In2GaPAs2 (P3m1) by PET-OMat-S (machine-learned potential) → volume 26.7 Å^3/atom
BaSbAsO6 (P312), under 16 GPa by DFT (PBEsol) → volume 13.0 Å^3/atom
AlSiCN (P3m1), ε_[11-20] = -2.4%, uniaxial by r2SCAN meta-GGA → volume 10.2 Å^3/atom
Mn2B2Si (Cmmm), -2.4% isotropic strain within the (001) plane by r2SCAN meta-GGA → volume 8.1 Å^3/atom
AgIn3As2S2 (P-4m2), at 4.5 GPa by DFT-LDA → volume 23.9 Å^3/atom
Al4P2AsSb (Amm2) by PET-OMat-S+D3(BJ) (machine-learned potential) → volume 22.9 Å^3/atom
MgPbCdO2ICl (Cm) by r2SCAN meta-GGA → volume 21.9 Å^3/atom
Sr2Au3Pb (R-3m) by r²SCAN+rVV10 → volume 24.5 Å^3/atom